crystal  system  method  remark  V_rel (q = +2, E_F = VBM) [Å3]  relaxation volume in charge state +2 with the Fermi level at the conduction band minimum [Å3]  strain derivative of the defect formation energy, dE_f/dε, for biaxial tension in the (001) plane, q = +2, E_F at the VBM [meV/%]  strain sensitivity of the charged-state formation energy at the VBM, q = +2, uniaxial tensile stress along [100], signed per unit tensile strain [meV/%]
4H-carborundum  complex formed by Al replacing Si and Cl replacing C, ground-state structure at each charge state q  r²SCAN  not checked against measurements  12.8  13.5  -460  -184